DFT results

Ir diffusion along the (11-21)[1-100] symmetric tilt grain boundary in hcp Ru | r²SCAN (remark: this method missed its lab check) | segregation energy relative to the most stable site in bulk Ru (negative = favourable): 0.00 eV